First-principles data

crystal  space group  system  functional  remark  result
HfTa2NbC4 (hafnium tantalum niobium carbide)  R3m, no. 160  -  PET-MAD-S 1.6 (machine-learned potential)  -  VRH shear modulus G 154.4 GPa; aggregate Young's modulus Y (VRH) 384.3 GPa; elastic stiffness constant C11 453.1 GPa; elastic stiffness constant C12 132.3 GPa; elastic stiffness constant C13 174.4 GPa; elastic stiffness constant C33 385.3 GPa
intermetallic PtAu  P-6m2, no. 187  -  PET-OMAD-S (machine-learned potential)  -  enthalpy of formation 0.1 eV/atom
CaCl2H2Na2  P4/mmm, no. 123  -  PBE+D3(BJ)  -  enthalpy of formation -1.2 eV/atom
InAlO3  P63/mmc  at 1.5 GPa  GW (G₀W₀@PBEsol)  -  theoretical VBM–CBM gap 4.2 eV
Ge6Si5Sn  Pmm2, no. 25  -  GFN1-xTB (tight binding)  -  cell volume per atom 24 Å^3/atom
intermetallic HfNi2  Fd-3m, no. 227  in the unit cell of HfZn2  PET-OMat-S (machine-learned potential)  -  lowest ω_opt(Γ) (< 0 if imaginary) -28.79 cm⁻¹
COSc2  R-3m, no. 166  -  DFT-PBE  doubtful  DOS within ~0.2 eV of E_F 0.069 states/eV per atom
AlBN3Y  P3m1, no. 156  -  DFT-r2SCAN  without LO-TO splitting  highest phonon wavenumber at q = 0 (without LO–TO splitting) 1068 cm⁻¹